Calculated properties

Sc2MnNi2 (C2/m)
functional: GGA-PBEsol
unit-cell parameter a: 6.389 Å
cell parameter along the b axis: 7.652 Å
lattice parameter c: 4.011 Å